Q: What does r2SCANh give for Ba2V2O7 in C2/m?
A: The net moment is 0.0 μB/atom.

Task: estimate the r2SCAN+rVV10 result for HfZrSe$_4$ (hafnium zirconium selenide) in Pmc2$_1$.
Answer: shear modulus 21 GPa and Young's modulus 51 GPa

Task: estimate the GGA-PBEsol result for Th$_2$Ta$_2$C$_3$ (thorium tantalum carbide) in C2/m.
Answer: shear modulus 114 GPa and Young's modulus 281 GPa

Task: estimate the r2SCAN+rVV10 result for the (101) surface of Ir2Te3Se3 in P21 (remark: may be polar).
Answer: surface energy 0.8 J/m2